Within HISS, Al₃NiRhIr (P3m1) is found to have a density of states within about 0.4 eV of the Fermi level of 0.369 states/eV per atom.

Within DFT (PBEsol), Se incorporated on the Li sublattice in ferroelectric NbLiO₃ (R3c) (1 out of 8) is found to have a substitution energy of 6.66 eV.

Within DFT (PBEsol), Cu₂₂Zn₂Zr₃Mg₉ (Cm) (dopants close together) is found to have a density of states within about 0.4 eV of the Fermi level of 0.409 states/eV per atom and an interaction energy of the pair (negative for attraction) of 0.106 eV.

Within MACE-MPA-0 (machine-learned potential), HgK₂SeTe (P2₁/m) is found to have a volume of 39.2 Å³/atom.